Simulation summary

| Compound | Space group | Method | D_calc [g/cm³] | Average nearest-neighbor distance ⟨dNN⟩ [Å] | Lattice parameter a [Å] | Unit cell dimension c [Å] | Average Mo-site bond length (4 nearest neighbors) [Å] |
|---|---|---|---|---|---|---|---|
| C₅MoSn₄ | #156 | r2SCAN | 6.779 | 2.130 | 3.501 | 14.55 | 2.096 |